Computed values

Calculations on orthorhombic rubidium yttrium fluoride RbY₂F₇ [Cmmm] with r²SCAN yield a calculated density of 3.82 g cm⁻³, an energy relative to competing phases of 29 meV atom⁻¹ and an energy of cohesion of 5.70 eV per atom.
Calculations on rock-salt MnO [Fm-3m] with r2SCAN+U yield a calculated density of 5.38 g cm⁻³ and an energy relative to competing phases of -104 meV atom⁻¹. Experimentally, MnO (Fm-3m) has a density of 5.37 g/cm³ (manganosite, cubic).
With GGA-PBE, we obtain for tetragonal Ni₅PtBe₄ intermetallic [P4/nmm] a calculated density of 8.87 g cm⁻³, an energy relative to competing phases of 65 meV atom⁻¹, an energy of cohesion of 4.80 eV per atom and a density of states at the Fermi level of 0.62 per eV per atom.
With r²SCAN, we obtain for tetragonal europium nickel germanide EuNi₂Ge₂ [I4/mmm] a calculated density of 8.16 g cm⁻³, an energy relative to competing phases of -33 meV atom⁻¹, an energy of cohesion of 4.45 eV per atom and a density of states at the Fermi level of 0.84 per eV per atom.
Calculations on Ca5Si3 [I4/mcm] with r²SCAN yield a calculated density of 2.19 g cm⁻³, an energy relative to competing phases of -4 meV atom⁻¹, an energy of cohesion of 3.62 eV per atom and a density of states at the Fermi level of 0.25 per eV per atom. As measured, it has a density of 2.22 g/cm³ (Cr5B3 type, single crystal, X-ray density).
Calculations on LuZrF7 [P-421m] with r²SCAN yield a calculated density of 4.89 g cm⁻³, an energy relative to competing phases of 53 meV atom⁻¹ and an energy of cohesion of 5.94 eV per atom.
Calculations on orthorhombic cesium hydride (CsH) [Cmcm] with r2SCAN+rVV10 yield a calculated density of 3.95 g cm⁻³, an energy relative to competing phases of 16 meV atom⁻¹ and an energy of cohesion of 1.84 eV per atom. In experiments on CsH (Fm-3m), the density is 3410 kg/m³ (298 K) and the cohesive energy is 82 kcal/mol, or 1.78 eV per atom.
With r2SCAN+rVV10, we obtain for hexagonal thorium ditelluride (ThTe₂) [P6̄2m] a calculated density of 8.62 g cm⁻³, an energy relative to competing phases of -44 meV atom⁻¹, an energy of cohesion of 5.24 eV per atom and a density of states at the Fermi level of 0.05 per eV per atom.
Calculations on ZnSc2Ga2O7 [R3m] with r²SCAN yield a calculated density of 5.05 g cm⁻³, an energy relative to competing phases of 44 meV atom⁻¹ and an energy of cohesion of 5.66 eV per atom.
With r²SCAN, we obtain for cubic praseodymium hydride Pr₄H [Pm3̄m] a calculated density of 6.50 g cm⁻³ and a density of states at the Fermi level of 0.836 per eV per atom.
Calculations on orthorhombic manganese iron gallium germanide Mn₅Fe₁₃Ga₇Ge₃ [Pmm2] with r²SCAN yield a calculated density of 7.90 g cm⁻³, an energy relative to competing phases of 38 meV atom⁻¹, an energy of cohesion of 3.98 eV per atom and a density of states at the Fermi level of 0.44 per eV per atom.
With r²SCAN, we obtain for trigonal Zn₄Ga intermetallic [P3̄m1] a calculated density of 7.38 g cm⁻³, an energy relative to competing phases of 47 meV atom⁻¹, an energy of cohesion of 1.70 eV per atom and a density of states at the Fermi level of 0.23 per eV per atom.